* monoclinic Fe5Li6O12Ti in C2: r²SCAN net magnetization 0.24 μB/atom